formula  symmetry  case  method  IP [eV]
InGaAs2  C2  (100) surface, 21.1 Å film  GGA-PBEsol  4.9